a ZrNb₅C₄(001) slab in C2/m, no. 12 was studied in DFT (r2SCAN), where its work function equals 3.24 eV.

Within DFT (r2SCAN), Pb₁₅Zr₁₆NbO₄₈ in P1, no. 1 is found to have a density of 7.74 g/cm³ and a cohesive energy of 6.15 eV/atom.